r²SCAN+rVV10//rev-vdW-DF2 gives the reaction CNH* → NH* + C* on Mo(321) (remark: the same calculation in rev-vdW-DF2 missed its lab check) an activation barrier from the adsorbed reactant of 0.80 eV.
optB88-vdW//rev-vdW-DF2 gives the PtSi(011) surface reaction cyclo[CCHCHCHCH]* → cyclo[CCCHCHCH]* + H* (silicon termination, unit cell with b < a < c) (remark: the same calculation in rev-vdW-DF2 missed its lab check) an activation barrier from the adsorbed reactant of 1.39 eV.
RPBE//rev-vdW-DF2 gives the reaction Ir(EtCp)(cod)* → Ir(cod)* + (EtCp)* on Al/Ir-terminated IrAl(110) (cod: 1,5-cyclooctadiene) (remark: the saddle is mainly another motion than the bond's breaking; the reactant is unbound in this method, so this means little) an activation barrier from the adsorbed reactant of 1.48 eV.
rev-vdW-DF2 predicts that CHNH(a) → CNH(a) + H(a) on the Ru(10-11) facet (remark: this method missed its lab check) has an activation barrier from the adsorbed reactant of 0.73 eV.
rev-vdW-DF2 predicts that CH2N(a) → CH2(a) + N(a) on the W(110) facet (remark: this method missed its lab check) has an activation barrier from the adsorbed reactant of 0.92 eV.
RPBE//rev-vdW-DF2 gives the reaction Rh(acac)3* → Rh(CH3C(O)CHC(CH2)O)(acac)2* + H* on Rh(111) precovered with 2.5 CH3 per nm² (1.57 nm² cell, acac: acetylacetonate) (remark: the search may have missed a lower arrangement of the layer; the reactant is unbound in this method, so this means little) an activation barrier from the adsorbed reactant of 0.18 eV.
RPBE//rev-vdW-DF2 gives the reaction CH3* → CH2* + H* on Si-terminated CoSi2(111) an activation barrier from the adsorbed reactant of 0.85 eV.
r²SCAN+rVV10//rev-vdW-DF2 predicts that CH3NCH2* → CH3NCH* + H* on Si/Ti-terminated Ti5Si3(0001) (remark: the same calculation in rev-vdW-DF2 missed its lab check; run without spin, with rev-vdW-DF2's change with spin added; the program warned about an electronic state) has an activation barrier from the adsorbed reactant of 0.46 eV and an energy of the transition state relative to the gas-phase reactant of -2.60 eV.
rev-vdW-DF2 gives SiF3I(a) → SiF3(a) + I(a) on the Si-terminated (112) face of the tetragonal polymorph of MoSi2 (remark: this method missed its lab check) an activation barrier from the adsorbed reactant of 0.32 eV and an energy of the transition state relative to the gas-phase reactant of -0.05 eV.
rev-vdW-DF2 gives H loss from Ta(NH3)I3* to give Ta(NH2)I3* and H* on the N-terminated (10-11) facet of epsilon-TaN (remark: this method missed its lab check; further bonds break past the saddle) an activation barrier from the adsorbed reactant of 0.62 eV.
rev-vdW-DF2 predicts that the reaction Si3H8* → SiH3SiHSiH3* + H* on Si-terminated C54-TiSi2(111) precovered with 8.8 Si per nm² (1.36 nm² cell) (remark: this method missed its lab check on clean surfaces' barriers) has an activation barrier from the adsorbed reactant of 0.80 eV, a reverse activation barrier from the separately adsorbed products of 1.51 eV and an energy of the transition state relative to the gas-phase reactant of 0.29 eV.
RPBE//rev-vdW-DF2 predicts that the reaction CH3C(O)O* → CH2C(O)O* + H* on Co(0001) has an activation barrier from the adsorbed reactant of 1.74 eV.